PdTeIBr in P2_1/m by r2SCAN+rVV10 (remark: doubtful: it includes the strain energy of another functional's geometry) → energy of mixing from PdTeI2 and PdTeBr2 in the P21/m structure 2.893 meV/atom
Pd2Te2IBr3 in Pm by rVV10 (remark: doubtful: the cell and its end members may not have kept one structure) → energy of mixing from PdTeI2 and PdTeBr2 in the P21/m structure 4.962 meV/atom